Calculated properties

ScSi on CdS(000-1) by r2SCAN with HSE06 band edges (remark: this method failed a lab check: a barrier's change between two contacts on one III–V crystal; this method failed a lab check: a barrier's change between two nitrides or other such compounds on Si or Ge) => electron barrier height 0.04 eV, hole barrier height 2.13 eV
Ca (111) on Ti-ended Ti2AlC (0001) by r2SCAN+rVV10 => work of interfacial separation per unit area 2.17 J/m², adhesion energy Wad (capped at twice the metal's surface energy) 1.12 J/m², contact angle (CA) 0 degrees, interlayer distance at the interface 2.90 Å
TiN (001) on diamond-type C (110) by r2SCAN+rVV10 (remark: this method failed its lab check) => work of interfacial separation per unit area 2.85 J/m², adhesion energy Wad (capped at twice the metal's surface energy) 2.85 J/m², contact angle (CA) 53 degrees
tetragonal Ni2B (101) on a fcc Au (111) substrate by r2SCAN+rVV10 => interface separation energy 3.04 J/m², closest atomic contact across the interface 2.19 Å, Φ(Ni2B) − Φ(Au) -0.32 eV
orthorhombic MgB4 (101) on a rhombohedral GeTe (11-20) substrate by r2SCAN+rVV10 => interface separation energy 1.56 J/m², closest atomic contact across the interface 2.10 Å, interfacial dipole -1.66 eV
substitutional S on Ge or Si sites at the Ge/Si0.25Ge0.75(001) interface, 1.59×10¹⁴ atoms/cm² by r²SCAN (remark: the alloy is an ordered stand-in) => ΔE (main interface site → interstitial site in bulk Si0.25Ge0.75) -0.06 eV, E(Ge site, bulk Si0.25Ge0.75) − E(main interface site) 0.01 eV, ΔE (replacing Ge in Si0.25Ge0.75 atomic layer 6, with respect to the main interface site) 0.01 eV, E(interstitial at interface) − E(main interface site) -0.05 eV, energy relative to the main interface site (Ge site, third atomic layer of Si0.25Ge0.75) 0.02 eV, site energy when replacing silicon in the second atomic layer of Si0.25Ge0.75, with the main interface site taken as zero 0.11 eV
hexagonal CdS (0001)A on a trigonal Ge2Sb2Te5 (0001) substrate by r2SCAN+rVV10 => interface separation energy 0.37 J/m², closest atomic contact across the interface 3.15 Å, interfacial dipole 0.67 eV
In (101) on NbSi2 (11−21) by r2SCAN+rVV10 => work of interfacial separation per unit area 1.79 J/m², adhesion energy Wad (capped at twice the metal's surface energy) 1.03 J/m², contact angle (CA) 0 degrees, interlayer distance at the interface 2.14 Å
tetragonal V5Si3 (100) on a cubic RuAl (100) substrate by r2SCAN+rVV10 => interface separation energy 6.17 J/m², closest atomic contact across the interface 2.12 Å, Φ(V5Si3) − Φ(RuAl) -0.89 eV
TaN (10-11) [P-6m2] on a B2 TiRe (111) substrate by r2SCAN+rVV10 => interface separation energy 5.16 J/m², closest atomic contact across the interface 2.06 Å, Φ(TaN) − Φ(TiRe) -0.08 eV
orthorhombic Na2S5 (110) on a cubic BAs (110) substrate by r2SCAN+rVV10 => interface separation energy 0.52 J/m², closest atomic contact across the interface 1.90 Å, interfacial dipole -0.89 eV
PdSi contact to 4H-SiC (0001) by r2SCAN with HSE06 band edges (remark: this method failed its lab check) => electron barrier height 1.64 eV, hole barrier height 1.50 eV